{"compound": "Fe₂ErSi₂", "space_group": "No. 139", "system": "+2% biaxial strain in the (001) plane, other dimensions held", "method": "DFT-HSE06", "remark": "doubtful", "DOS within ~0.2 eV of E_F [states/eV per atom]": 0.248}
{"compound": "NiCo₂Ge₂", "space_group": "No. 160", "method": "r²SCAN-L", "DOS within ~0.2 eV of E_F [states/eV per atom]": 0.514}
{"compound": "Ni2CuAl3", "space_group": "Cmmm", "system": "at 20 GPa", "method": "DFT-PBEsol", "DOS within ~0.2 eV of E_F [states/eV per atom]": 0.246}
{"compound": "In₂ScY₂", "space_group": "No. 71", "method": "LDA (VWN)", "DOS within ~0.2 eV of E_F [states/eV per atom]": 1.119}
{"compound": "Mn₃Ca₂As₂O₂", "space_group": "No. 119", "method": "DFT-PBEsol", "DOS within ~0.2 eV of E_F [states/eV per atom]": 0.580, "DOS spin polarization near E_F [%]": -28.80, "G_Hill [GPa]": 56.93, "Hill Young's modulus E_H [GPa]": 134.7, "elastic constant C11 [GPa]": 168.3, "elastic constant C12 [GPa]": 38.69}
{"compound": "NbRu3", "space_group": "Pm-3m", "system": "on the lattice of NbNi3", "method": "DFT (LDA)", "DOS within ~0.2 eV of E_F [states/eV per atom]": 0.864, "avg. Fermi velocity v_F [10⁵ m/s]": 6.127}
{"compound": "InPb₃O", "space_group": "No. 221", "method": "WC", "DOS within ~0.2 eV of E_F [states/eV per atom]": 0.331}
{"compound": "InTiSeS", "space_group": "No. 160", "method": "DFT-PBEsol", "DOS within ~0.2 eV of E_F [states/eV per atom]": 0.528, "avg. Fermi velocity v_F [10⁵ m/s]": 4.039, "G_Hill [GPa]": 17.85, "Hill Young's modulus E_H [GPa]": 47.70, "elastic constant C11 [GPa]": 103.3, "elastic constant C12 [GPa]": 42.88}
{"compound": "Y2HfTi3Ir4", "space_group": "C222", "system": "-0.8% uniaxial strain along [100]", "method": "DFT-r2SCAN", "DOS within ~0.2 eV of E_F [states/eV per atom]": 0.948, "strain energy per atom [meV per atom]": 0.636, "uniaxial normal stress (compression negative) [GPa]": -1.085}
{"compound": "Cu₃W", "space_group": "No. 25", "method": "DFT-r2SCAN", "DOS within ~0.2 eV of E_F [states/eV per atom]": 0.532, "avg. Fermi velocity v_F [10⁵ m/s]": 3.579, "direction-averaged ω_p [eV]": 4.700, "product of resistivity and electron mean free path, averaged over directions [10⁻¹⁶ Ω m²]": 12.79}
{"compound": "PtPdTe3S", "space_group": "P3m1", "method": "DFT (LDA)", "DOS within ~0.2 eV of E_F [states/eV per atom]": 0.516}
{"compound": "Ni₂B", "space_group": "No. 140", "system": "at 1.5 GPa", "method": "DFT-r2SCAN", "DOS within ~0.2 eV of E_F [states/eV per atom]": 0.576}
{"compound": "V2In", "space_group": "I4/mmm", "method": "DFT-r2SCAN", "DOS within ~0.2 eV of E_F [states/eV per atom]": 0.636, "avg. Fermi velocity v_F [10⁵ m/s]": 3.799, "G_Hill [GPa]": 91.66, "Hill Young's modulus E_H [GPa]": 227.0, "elastic constant C11 [GPa]": 248.7, "elastic constant C12 [GPa]": 114.5}
{"compound": "α-VSr₂O₄", "system": "+3% biaxial strain in the (001) plane, other dimensions held", "method": "DFT-r2SCAN", "DOS within ~0.2 eV of E_F [states/eV per atom]": 0.425, "DOS spin polarization near E_F [%]": 99.91, "largest single-site spin moment (m_max) [Bohr magnetons]": 0.889, "strain energy per atom [meV per atom]": 22.95, "⟨σ_∥⟩ (tension positive) [GPa]": 7.896}
{"compound": "ScLuLa₆O₂", "space_group": "No. 225", "system": "+1% biaxial strain in the (001) plane", "method": "DFT-r2SCAN", "DOS within ~0.2 eV of E_F [states/eV per atom]": 0.840, "strain energy per atom [meV per atom]": 1.546, "⟨σ_∥⟩ (tension positive) [GPa]": 0.889}
{"compound": "Cu₂Sr₄N", "space_group": "No. 139", "method": "r²SCAN+SOC", "DOS within ~0.2 eV of E_F [states/eV per atom]": 0.503}
{"compound": "AgH", "space_group": "P63/mmc", "method": "HISS", "DOS within ~0.2 eV of E_F [states/eV per atom]": 0.061}
{"compound": "CuRhAg₂", "space_group": "No. 99", "method": "WC", "DOS within ~0.2 eV of E_F [states/eV per atom]": 0.992, "avg. Fermi velocity v_F [10⁵ m/s]": 3.166, "DOS spin polarization near E_F [%]": -12.31, "largest single-site spin moment (m_max) [Bohr magnetons]": 0.218}
{"compound": "SnAl₅", "space_group": "No. 65", "system": "on the lattice of Al5Ge", "method": "DFT-r2SCAN", "DOS within ~0.2 eV of E_F [states/eV per atom]": 0.374, "direction-averaged ω_p [eV]": 11.48, "product of resistivity and electron mean free path, averaged over directions [10⁻¹⁶ Ω m²]": 5.730}
{"compound": "Au₂Hf", "space_group": "No. 191", "method": "r²SCAN+SOC", "DOS within ~0.2 eV of E_F [states/eV per atom]": 0.439, "avg. Fermi velocity v_F [10⁵ m/s]": 6.496}
{"compound": "NbIrCo2", "space_group": "P4/mmm", "system": "+1.6% biaxial strain in the (110) plane, other dimensions held", "method": "N12", "DOS within ~0.2 eV of E_F [states/eV per atom]": 0.871, "avg. Fermi velocity v_F [10⁵ m/s]": 3.039, "direction-averaged ω_p [eV]": 4.593, "product of resistivity and electron mean free path, averaged over directions [10⁻¹⁶ Ω m²]": 9.819, "strain energy per atom [meV per atom]": 11.19, "⟨σ_∥⟩ (tension positive) [GPa]": 9.396}
{"compound": "MoRbSeO₆", "space_group": "No. 149", "system": "+3% uniaxial strain along [11-20]", "method": "DFT-r2SCAN", "DOS within ~0.2 eV of E_F [states/eV per atom]": 0.189, "strain energy per atom [meV per atom]": 4.097, "uniaxial normal stress (compression negative) [GPa]": 3.261}
{"compound": "NiPtH6", "space_group": "R-3", "method": "BLYP", "DOS within ~0.2 eV of E_F [states/eV per atom]": 0.153}
{"compound": "In₃SbSe₂", "space_group": "No. 139", "method": "DFT (LDA)", "DOS within ~0.2 eV of E_F [states/eV per atom]": 0.336}
{"compound": "PdMg₅", "space_group": "No. 189", "method": "DFT (LDA)", "DOS within ~0.2 eV of E_F [states/eV per atom]": 0.370}
{"compound": "Sc₃Se₂S₂", "space_group": "No. 12", "system": "+3% biaxial strain in the (001) plane", "method": "vdW-DF-C09", "DOS within ~0.2 eV of E_F [states/eV per atom]": 0.325}
{"compound": "VTi₂Si₃", "space_group": "No. 38", "system": "-1.6% biaxial strain in the (100) plane", "method": "TPSS", "DOS within ~0.2 eV of E_F [states/eV per atom]": 0.581}
{"compound": "Ti₃S₂Se₄", "space_group": "No. 156", "system": "-1% biaxial strain in the (0001) plane", "method": "optB88-vdW", "DOS within ~0.2 eV of E_F [states/eV per atom]": 0.273, "strain energy per atom [meV per atom]": 1.951, "⟨σ_∥⟩ (tension positive) [GPa]": -1.407}
{"compound": "In₂La₃", "space_group": "No. 71", "system": "-3.6% biaxial strain in the (010) plane", "method": "r²SCAN+SOC", "DOS within ~0.2 eV of E_F [states/eV per atom]": 0.727, "strain energy per atom [meV per atom]": 18.99, "⟨σ_∥⟩ (tension positive) [GPa]": -2.757}
{"compound": "Mo₂PtS₃Se₃", "space_group": "No. 156", "method": "GFN1-xTB (tight binding)", "remark": "doubtful: it relaxed to a cell whose proportions differ from the given one's by over 8%", "DOS within ~0.2 eV of E_F [states/eV per atom]": 0.487}
{"compound": "Al₂Y", "space_group": "No. 191", "system": "+2% biaxial strain in the (0001) plane, other dimensions held", "method": "DFT-HSE06", "DOS within ~0.2 eV of E_F [states/eV per atom]": 0.344, "avg. Fermi velocity v_F [10⁵ m/s]": 6.915, "⟨σ_∥⟩ (tension positive) [GPa]": 4.081}
{"compound": "Sn₂Cu₂Ni", "space_group": "No. 187", "method": "DFT (LDA)", "DOS within ~0.2 eV of E_F [states/eV per atom]": 0.282}